compound & symmetry & method & mean Bader basin volume (Hf) [Å³] & mean Bader basin volume (Pd) [Å³] & mean Bader basin volume (Al) [Å³] \\
\hline
HfPd8Al2 & Immm & r²SCAN & 12.2 & 18.1 & 6.3 \\